First-principles data

At the r²SCAN with HSE06 band edges level, Bi vacancy in BiPO4 (P21/m) shows a number of unpaired electrons (q = +1) of 2, a number of unpaired electrons (q = -2) of 1 and a number of unpaired electrons (q = -3) of 0.00.
According to r²SCAN+rVV10 with HSE06 band edges, Cd vacancy in Cd3ZnTe4 (P-43m) has a number of unpaired electrons (q = 0) of 0.00, a number of unpaired electrons (q = -1) of 1 and a number of unpaired electrons (q = -2) of 0.00.
According to r²SCAN with HSE06 band edges, an oxygen vacancy in AgCuO2 (C2/m) has a number of unpaired electrons (q = 0) of 0.00 and a number of unpaired electrons (q = -1) of 1.
At the r²SCAN with HSE06 band edges level, substitutional lithium on the magnesium site in AgMg2GaS4 (I-42m) (remark: further charges may be stable) shows a number of unpaired electrons (q = 0) of 1 and a number of unpaired electrons (q = -1) of 0.00.
According to r²SCAN with HSE06 band edges, substitutional aluminum on the hafnium site in Sr7Hf(BO3)6 (R-3) (remark: further charges may be stable) has a number of unpaired electrons (q = 0) of 1 and a number of unpaired electrons (q = -1) of 0.00.
At the r²SCAN with HSE06 band edges level, a titanium-on-magnesium antisite in Mg2Ti3O8 (P63mc) (Wyckoff position 2b at (1/3, 2/3, 0.39)) (remark: further charges may be stable) shows a number of unpaired electrons (q = +2) of 0.00 and a number of unpaired electrons (q = +1) of 1.
At the r²SCAN with HSE06 band edges level, substitutional scandium on the magnesium site in magnesite (magnesium carbonate) (R-3c) shows a number of unpaired electrons (q = +1) of 0.00, a number of unpaired electrons (q = 0) of 1, a number of unpaired electrons (q = -1) of 0.00, a number of unpaired electrons (q = -2) of 1 and a number of unpaired electrons (q = -3) of 0.00.
According to r²SCAN with HSE06 band edges, interstitial O in MgSnO3 (R3c) has a number of unpaired electrons (q = +2) of 0.00, a number of unpaired electrons (q = +1) of 1, a number of unpaired electrons (q = 0) of 0.00 and a number of unpaired electrons (q = -2) of 0.00.
According to r²SCAN+rVV10 with HSE06 band edges, substitutional chlorine on the oxygen site in trigonal hafnium molybdate (P-31c) (crystallographic site 12i, (x, y, z) = (0.05, 0.36, 0.8)) (remark: further charges may be stable) has a number of unpaired electrons (q = +1) of 0.00 and a number of unpaired electrons (q = 0) of 1.
According to r²SCAN with HSE06 band edges, a sulfur vacancy in anhydrous sodium thiosulfate (Na2S2O3) (P21/c) (on the 4e position, fractional coordinates 0.29, 0.1, 0.48) has a number of unpaired electrons (q = +1) of 1, a number of unpaired electrons (q = 0) of 0.00, a number of unpaired electrons (q = -1) of 1 and a number of unpaired electrons (q = -2) of 0.00.
At the r²SCAN with HSE06 band edges level, interstitial Te in Zn8TeSe7 (F-43m) shows a number of unpaired electrons (q = +2) of 0.00, a number of unpaired electrons (q = +1) of 1 and a number of unpaired electrons (q = 0) of 0.00.
At the r²SCAN with HSE06 band edges level, substitutional lanthanum on the barium site in benitoite-type BaSi4O9 shows a number of unpaired electrons (q = +1) of 0.00 and a number of unpaired electrons (q = 0) of 1.
According to r²SCAN with HSE06 band edges, a silicon-on-beryllium antisite in BeCdSi2P4 (I-4) (remark: further charges may be stable) has a number of unpaired electrons (q = +2) of 0.00, a number of unpaired electrons (q = +1) of 1 and a number of unpaired electrons (q = 0) of 0.00.
According to r²SCAN with HSE06 band edges, substitutional chlorine on the oxygen site in Ba3W2O9 (R-3c) (on the 18e position, fractional coordinates 0.85, 0, 0.25) (remark: further charges may be stable) has a number of unpaired electrons (q = +1) of 0.00 and a number of unpaired electrons (q = 0) of 1.
According to r²SCAN with HSE06 band edges, a bismuth vacancy in Hf3Ni4Bi4 (I-42m) (on the 4e position, fractional coordinates 0, 0, 0.27) (remark: further charges may be stable) has a number of unpaired electrons (q = +1) of 0.00 and a number of unpaired electrons (q = 0) of 1.
At the r²SCAN with HSE06 band edges level, Zr on Y's site in BaY4Si5O17 (P21/m) (site 4f at 0.35 0.66 0.02) shows a number of unpaired electrons (q = +1) of 0.00, a number of unpaired electrons (q = 0) of 1 and a number of unpaired electrons (q = -1) of 0.00.